| Crystal | Space group | Case | Functional | Result |
|---|---|---|---|---|
| CaMgCu | P4/nmm | - | BEEF-vdW | c$_{33}$ 55.80 GPa; c$_{44}$ 23.86 GPa; Poisson's ratio from the Hill-averaged bulk and shear moduli 0.269 |
| (11-20) Sc$_4$Ru$_2$ZnGa surface | R-3m | 4.6 Å thick film | HSE06 | N(E) within ~0.2 eV of E$_F$ 0.711 states/eV per atom |
| BaSrPdAl | R3m | (11-20) surface, 11.0 Å film | v2-sregTM | N(E) within ~0.2 eV of E$_F$ 0.954 states/eV per atom |
| ordered ZnSn$_{0.5}$Ge$_{0.5}$O$_3$ | R3 | - | r2SCAN | average electron effective mass 0.23 m_e |